DFT results

[r2SCAN] low-density amorphous structure of InGaZnO₄ at 4.75 grams per cubic centimetre, O atom (bonded to 2 In and 1 Ga; to 1 In, 1 Ga and 1 Zn without the defect; 2.96 Å from the defect) at interstitial H (charge -1; as H on metal; nearest metals Ga at 1.5 Å and In at 3.3 Å) (remark: not checked against measurements; a learned potential made the glass; usually not the lowest form at this charge; without the cell's charged background, about 0.2 eV higher per unit of positive charge; with the core hole its sign may differ): O 1s binding energy shift in the initial-state approximation, relative to the O mean in the pristine film = -0.42 eV, ΔEB(O 1s, initial state) with respect to the same site in the defect-free cell = -0.42 eV